| compound | method | remark | result |
|---|---|---|---|
| junction between In₀.₆₂₅Al₀.₁₈₇₅Ga₀.₁₈₇₅P and InGaP (In content 62.5%), strained to In₀.₆₂₅Ga₀.₃₇₅P (001) | HSE06+SOC | - | conduction band offset E_c(In₀.₆₂₅Ga₀.₃₇₅P) − E_c(In₀.₆₂₅Al₀.₁₈₇₅Ga₀.₁₈₇₅P) -0.169 eV; valence band offset E_v(In₀.₆₂₅Al₀.₁₈₇₅Ga₀.₁₈₇₅P) − E_v(In₀.₆₂₅Ga₀.₃₇₅P) -0.114 eV; computed E_g(In₀.₆₂₅Al₀.₁₈₇₅Ga₀.₁₈₇₅P) 1.997 eV; computed E_g(In₀.₆₂₅Ga₀.₃₇₅P) 1.714 eV |
| cubic ZrO₂ (111)/Sn₂S₃ (001) stack | r²SCAN+rVV10 | - | ideal work of separation (W_sep) 0.38 J/m^2; shortest interfacial contact distance 2.40 Å; dipole-induced potential shift at the interface -0.49 eV |
| NaO (101̄0)/BaHCl (001) stack | r²SCAN+rVV10 | - | ideal work of separation (W_sep) 0.70 J/m^2; shortest interfacial contact distance 2.49 Å; dipole-induced potential shift at the interface -1.87 eV |
| Sb impurity in Co at T = 650 K | r²SCAN | - | segregation free energy at grain boundaries (ΔF_seg) -0.845 eV; lowest site segregation energy ΔE_seg -1.075 eV; lattice volume expansion per solute atom 8.736 Å^3 |
| Zr2Si on Si(111), with segregated As | r²SCAN with HSE06 band edges | this method failed its lab check | φ_Bn 0.28 eV; φ_Bp 0.84 eV |
| largely disordered Be3Ta on amorphous HfO2 with 2 O/nm² between them | r²SCAN with HSE06 band edges | a learned potential made the glass; doubtful | φ_Bp 4.269 eV |
| a-SiO₂/mostly crystalline HfO₂ interface with a 75/25 Al/V mixed-oxide layer | r²SCAN with HSE06's opening | a learned potential made the glass | computed slab bandgap 3.332 eV |
| vertical WTe₂/ZrS₂ heterostructure of monolayers | r²SCAN+rVV10 with HSE06 band edges | unreliable, as it has next to no gap; this method failed a lab check: barrier for holes | valence band offset E_v(ZrS₂) − E_v(WTe₂) -2.053 eV |